We ran rev-vdW-DF2 on adsorbed HCOOH → adsorbed CHOH + adsorbed O on Rh(111) bearing 2.5 Me-amd ligands per nm² (1.57 nm² cell, Me-amd: N,N'-dimethylacetamidinate) (remark: the barrier may be too high, as the path starts above the reactants' lowest state) and found that its O-C distance in the transition state (breaking bond) is 2.05 Å, its magnitude of the transition state's imaginary frequency (rigid slab) is 390 cm-1, its net Bader charge on the adsorbate in the transition state is -0.67 e and its zero-point correction to the forward barrier is -0.04 eV.